Computed values

At the HSE06 level, HfTa2MoC4 (space group C2/m) shows a density of states N(E) averaged over approximately E_F ± 0.2 eV of 0.295 states/eV per atom. According to r2SCAN, Ta2V2CN3 (space group P3m1) has a density of states N(E) averaged over approximately E_F ± 0.2 eV of 0.677 states/eV per atom. At the HSE06 level, the (001) surface of bct Sn (space group I4/mmm) (t_film = 6.7 Å) (remark: doubtful) shows a density of states N(E) averaged over approximately E_F ± 0.2 eV of 0.385 states/eV per atom. According to PBEsol, the (010) surface of Au2GaTe3 (space group Cc) (t_film = 13.1 Å) has a density of states N(E) averaged over approximately E_F ± 0.2 eV of 0.495 states/eV per atom. According to HISS, a (100) film of NbMo2Al8 (film thickness ~14 Å, plane indexed on the ordered lattice, Co replacing the outermost Al atoms) has a density of states N(E) averaged over approximately E_F ± 0.2 eV of 0.229 states/eV per atom, a spin polarization near E_F of 36.26 % and a maximum local spin moment of 1.771 μB. According to HISS, the (001) surface of NbAu2 (space group I4/mmm) (t_film = 6.0 Å) (remark: doubtful) has a density of states N(E) averaged over approximately E_F ± 0.2 eV of 1.000 states/eV per atom. According to SCAN+rVV10, a (001) film of TbScGe (approximately 8 Å thick, with Lu on the outermost Tb sites) has a density of states N(E) averaged over approximately E_F ± 0.2 eV of 1.313 states/eV per atom. According to HSE06, the (10-10) surface of Mg3La3Pd2In (space group P-62m) (t_film = 19.6 Å) has a density of states N(E) averaged over approximately E_F ± 0.2 eV of 0.617 states/eV per atom. At the HSE06 level, the (11-20) surface of Ag3Cu (space group P-6m2) (t_film = 7.0 Å) (remark: doubtful: the cells may differ in a second way, such as a distortion that only some of them made, so their differences needn't come from the stated change) shows a density of states N(E) averaged over approximately E_F ± 0.2 eV of 0.246 states/eV per atom. At the r2SCAN+SOC level, the (101) surface of VMoRu (space group P4/nmm) (t_film = 11.5 Å) shows a density of states N(E) averaged over approximately E_F ± 0.2 eV of 0.821 states/eV per atom. According to PBEsol, the (100) surface of BaZnBiSb (space group I4/mmm) (t_film = 9.1 Å) has a density of states N(E) averaged over approximately E_F ± 0.2 eV of 0.240 states/eV per atom. According to r2SCAN, the (001) surface of Ag4SnSe5 (space group I4/m) (5.5 Å film) has a density of states N(E) averaged over approximately E_F ± 0.2 eV of 0.508 states/eV per atom.